compound	case	theory	remark	E_TS relative to the separated reactants [eV]	activation energy from the adsorbed state [eV]
a-Si₃N₄ slab terminated by NH₂ (4.3 nm⁻²) and NH (4.3 nm⁻²)	reaction [C6H4N3]* + MoO2Cl2 → Cl* + [C6H4N3]MoO2Cl at a full inhibitor layer of benzotriazole (bound by benzotriazole + NH2* → C6H4N3* + NH3; 3.4 per nm²), less one molecule per cell,, 1.16 nm² supercell	r²SCAN+rVV10	not checked against measurements; from a constrained structure, not a true saddle; its edge-sharing tetrahedra may be unusually reactive; one patch of a glass that a learned potential made; the slab has a lower form	-0.03	1.18